Computed values

Nb₄O₅ (P4₂/nmc), substitutional Lu impurity at the Nb site (LuNb), 1 in every 16 substituted / r²SCAN / density of states N(E) averaged over approximately E_F ± 0.4 eV: 0.277 states/eV per atom
Al₂CuRu₃(10-10) slab (P-3m1), 14.5 Å thick film / r²SCAN / E_vac − E_F: 4.69 eV
PdTl₂ClBr₃ (Amm2) / mBEEF / electron effective mass: 0.78 m_0
CuScOS (P4/nmm) / HSE / cell volume per atom: 13.7 Å³/atom